## MoWSSe3 (space group Cm), Sb-for-S substitution (SbS) (next to 1 Mo and 2 W), 1 in 4
LDA results
remark: doubtful: it includes the strain energy of another functional's geometry
substitution energy: 2.6 eV

## MoSeTe (space group P6_3mc), two-dimensional crystal, 2 layers
r2SCAN results
remark: doubtful
ionization potential: 4.2 eV

## (11-20)-oriented YAlO3 surface (space group P3m1), 8.3 Å film
PBE results
ionization potential: 4.2 eV

## nitratine (NaNO3) (space group R-3c), F-for-O substitution (FO), 8.33% F
PBE results
computed gap between filled and empty levels: 0.838 eV

## chalcopyrite InLiTe2 (space group I-42d), neutral Te vacancy defect (VTe), 32-atom cell, from the pure elements
MACE-MPA-0 (machine-learned potential) results
formation energy: 2.0 eV

## (010)-oriented ordered NbAs0.5P0.5 surface (space group Cm), 8.5 Å film
PBE results
work function: 4.5 eV

## HfZr2N3 (space group Immm), (001) surface, 14.4 Å film
PBEsol results
density of states within about 0.2 eV of the Fermi level: 0.370 states/eV per atom

## ordered Mg0.5Zn0.5O (space group P-4m2), Au-for-Mg substitution (AuMg), 25% Au
PBE results
lattice constant a: 3.351 Å
lattice constant c: 4.545 Å
mean distance from the doped site to its 4 nearest neighbours: 2.259 Å
change in volume per atom: 3.983 %

## tetragonal CsHF2 (space group I4/mcm), neutral Cs vacancy defect (VCs), 32-atom cell, from the pure elements
PBEsol+D3 results
formation energy: 7.3 eV

## A15 Ti3Ir (space group Pm-3n), Hf substituting for Ti, 8.33% Hf
PBEsol results
density of states within about 0.4 eV of the Fermi level: 1.256 states/eV per atom

## (10-10)-oriented FeBC surface (space group P6_3mc), 7.1 Å film
PBE results
net magnetic moment: 0.8 μB per atom

## Al6GaAs7 (space group Cm), neutral As vacancy defect (VAs) (site 3 of 7), 42-atom cell, from the pure elements
PET-OMat-S (machine-learned potential) results
formation energy: 3.7 eV

## MoTiSe2Te2 (space group P-6m2), neutral Ti vacancy defect (VTi), 24-atom cell, from the pure elements
rev-vdW-DF2 results
formation energy: 2.1 eV

## ordered Si0.5Ge0.5 (space group Cm)
PBEsol results
volume: 21 Å³ per atom

## ordered Cd0.5Hg0.5Te (space group P-4m2)
PBE results
highest zone-centre vibration of the computed cell: 135.1 cm⁻¹
energy of mixing from HgTe and CdTe in the F-43m structure: 4.477 meV/atom

## TiZrHf2S8 (space group P2/m), two-dimensional crystal, 1 layer
r2SCAN+rVV10 results
remark: doubtful: it includes the strain energy of another functional's geometry
formation energy: -1.7 eV per atom